Simulation summary

Formula	Case	Functional	Remark	Lattice thermal conductivity (LTC) with 1 × 10^21 defects/cm^3 at room temperature [W/m·K]
3C-SiC	substitutional W on the Si site, +2 charge state, excluding phonon scattering by free carriers	r2SCAN + T-matrix and Boltzmann transport	this method missed its lab check on dopants that give free carriers; the defect's scattering is probably a little low; rough, as it's largely extrapolated to long waves	44.8